First-principles data

| Compound | Symmetry | Method | Result |
|---|---|---|---|
| La7Pt2In2 | #44 | r2SCAN meta-GGA | (ρλ)_max (worst transport axis) 59.5 ×10⁻¹⁶ Ω m² |
| Ta3MoCo2 | #42 | r2SCAN meta-GGA | volume-normalised absorption cross-section of a small spherical particle in water over 400–700 nm 10 μm²/μm³; volume-normalised absorption cross-section of a small spherical particle in water over 700–1350 nm 3.5 μm²/μm³ |
| VNi6Pt | #187 | r2SCAN meta-GGA | calculated band-gap energy (incl. SOC) 0.00 eV |
| Co2RuGaC | #123 | r2SCAN meta-GGA | plasma frequency ωp 2.48 eV; root mean square (RMS) electron velocity on the Fermi surface 2.87 ×10⁵ m/s; bulk resistivity × electron mean free path 24.4 ×10⁻¹⁶ Ω m²; minimum unscreened plasma frequency 2.10 eV; ωp,max 2.65 eV; resistivity × MFP along the best axis 21.0 ×10⁻¹⁶ Ω m² |
| Cs2CoF6 | Fm-3m | r²SCAN+U shifted to the HSE06 gap | zero-frequency electronic refractive index 1.57; high-frequency dielectric constant 2.47; optical constant n at 589 nm 1.60; Abbe number 31; lowest photon energy with direct absorption coefficient α_dir ≥ 1 μm⁻¹ 4.54 eV; calculated absorption threshold measured from the band-gap energy 0.72 eV |
| SrNpBr6 | #148 | r²SCAN+U | distance to the convex hull 0.0 meV per atom; ρ_calc 4.56 g/cm³ |
| BaAg2GeSe2S2 | #5 | r²SCAN+rVV10 shifted to the HSE06 gap | refractive index n at 589 nm for polarisation normal to (100) 2.60; refractive index at 589 nm for light polarized along b 2.81; index of refraction for c-polarized light (589 nm) 2.82 |
| Zr4PtGa3 | Pmm2 | r2SCAN meta-GGA | plasma frequency ωp 3.03 eV; root mean square (RMS) electron velocity on the Fermi surface 3.36 ×10⁵ m/s; bulk resistivity × electron mean free path 19.6 ×10⁻¹⁶ Ω m²; minimum unscreened plasma frequency 1.82 eV; ωp,max 3.85 eV; resistivity × MFP along the best axis 12.2 ×10⁻¹⁶ Ω m² |
| SrIrIn4 | Pmma | r2SCAN meta-GGA | Bader volume averaged over Sr sites 20.2 Å3; Bader volume averaged over Ir sites 25.2 Å3; Bader volume averaged over In sites 25.0 Å3 |
| Ca5Pt2Sb | #140 | r2SCAN meta-GGA | average Ca Bader charge 1.32 e; average Pt Bader charge -2.15 e; average Sb Bader charge -2.28 e |
| BaCeMnN4 | #11 | r2SCAN meta-GGA | average volume per atom 16.2 Å^3/atom |
| Sc4GaC2S | #187 | r2SCAN meta-GGA | spectral width of the hyperbolic regime 0.31 eV; average imaginary part of the interband relative permittivity (800–2500 nm) 12 |
| Mg3Ti2O7 | #36 | r2SCAN meta-GGA | calculated bandgap 3.35 eV |
| C10H20ClNO3 | Cc | HSE06 hybrid DFT | calculated bandgap 6.72 eV |
| Ba4EuPd3O12 | #12 | r2SCAN meta-GGA | Ba 5p electron count per atom (filled states) 5.9; barycentre of the filled part of the Ba 5p band referenced to the Fermi energy -11.10 eV; Eu 5d electron count per atom (filled states) 1.5; barycentre of the filled part of the Eu 5d band referenced to the Fermi energy -2.93 eV; Eu 4f electron count per atom (filled states) 6.1; barycentre of the filled part of the Eu 4f band referenced to the Fermi energy -1.40 eV |
| TlY2F7 | #65 | r2SCAN meta-GGA | n-type DOS effective mass 1.8 m_0; effective density of states in the conduction band at 300 K 6e+19 per cm³; energy offset of the second conduction band from the first 0.70 eV; effective mass of holes 6.7 m_0; hole DOS mass mdh 6.4 m_0; effective density of states in the valence band at 300 K 4.1e+20 per cm³ |